trigonal yttrium scandium sulfide (YSc<sub>2</sub>S<sub>3</sub>) (P-3m1)
functional: DFT (PBEsol)
bulk modulus B: 107 GPa

tetragonal Ca<sub>2</sub>PtIn intermetallic (P4/mmm)
functional: DFT (PBEsol)
bulk modulus B: 52 GPa